Simulation summary

LAK on r2SCAN geometries run on amorphous InGaZnO4 of low density (5.53 g/cm³), O atom (bonded to 3 In and 1 Zn at 2.01 to 2.32 Å), defect-free, quenched sample 5 (remark: such values missed their lab check; a learned potential made the glass) finished: quadrupole coupling C_Q of ¹⁷O = -2.24 MHz